{"formula": "triclinic Sr2Bi3RuO12", "sg": "#2", "xc": "DFT (r2SCAN)", "formation energy [eV/atom]": -1.51}
{"formula": "monoclinic CuMgFeO3", "sg": "#12", "xc": "r2SCAN+U", "formation energy [eV/atom]": -1.85}